Calculations on BaIn2 (space group Imma, orthorhombic) with r2SCAN meta-GGA yield a shear modulus of 25 GPa and a Young's modulus of 60 GPa.

With r2SCAN meta-GGA, we obtain for Sc6FeAl2 (space group P-62m, hexagonal) a volume of 21.2 Å³ per atom.

With r2SCAN meta-GGA, we obtain for a dilute B solute in V8C7 (space group P4332) a heat of solution of B on C's site of 0.32 eV, a heat of solution of B on C's site at saturation of 0.94 eV and a change of volume by one atom of B on C's site of 1.4 Å³.

With the study of adsorption in HSE06+D4 (starting from r²SCAN's structures), we obtain for a Ti2CN(110) slab (space group P4/mmm, tetragonal) an adsorption energy of H by HSE06+D4 of 0.02 eV, an adsorption energy of N by HSE06+D4 of 0.07 eV and an adsorption energy of H less that of N by HSE06+D4 of -0.05 eV.